Simulation summary

According to a learned potential, which relaxed it where DFT didn't, Ag2KO4V (space group I-42m) has a MLIP-relaxed volume of 15.11 Å³ per atom, a ML-potential formation energy at its own relaxed geometry of -1.555 eV per atom and an E_hull (ML potential only, no DFT relaxation) of 4 meV per atom.
At the a learned potential, which relaxed it where DFT didn't level, H6LaMgOs (space group F-43m) shows a MLIP-relaxed volume of 10.23 Å³ per atom, a ML-potential formation energy at its own relaxed geometry of -0.346 eV per atom and an E_hull (ML potential only, no DFT relaxation) of 117 meV per atom.
According to a learned potential, which relaxed it where DFT didn't, BeCaP2Rh (space group P4/nmm) has a MLIP-relaxed volume of 16.57 Å³ per atom, a ML-potential formation energy at its own relaxed geometry of -0.800 eV per atom and an E_hull (ML potential only, no DFT relaxation) of 126 meV per atom.
According to the learned potential PET-MAD, at its own relaxed structure and not DFT's, Rh4Pt3SbAs3 (space group P-6m2) has a MLIP-relaxed volume of 15.92 Å³ per atom, a ML-potential formation energy at its own relaxed geometry of -0.294 eV per atom and an E_hull (ML potential only, no DFT relaxation) of 149 meV per atom.
According to a learned potential, which relaxed it where DFT didn't, Sc2CCl (space group P63/mmc) has a MLIP-relaxed volume of 15.42 Å³ per atom, a ML-potential formation energy at its own relaxed geometry of -1.357 eV per atom and an E_hull (ML potential only, no DFT relaxation) of 9 meV per atom.
At the the learned potential PET-MAD, at its own relaxed structure and not DFT's level, H6MgRhSr (space group F-43m) shows a MLIP-relaxed volume of 10.49 Å³ per atom, a ML-potential formation energy at its own relaxed geometry of -0.467 eV per atom and an E_hull (ML potential only, no DFT relaxation) of 44 meV per atom.
At the a learned potential, which relaxed it where DFT didn't level, Ba2CaSi (space group P6_3/mmc) shows a MLIP-relaxed volume of 34.38 Å³ per atom, a ML-potential formation energy at its own relaxed geometry of -0.221 eV per atom and an E_hull (ML potential only, no DFT relaxation) of 143 meV per atom.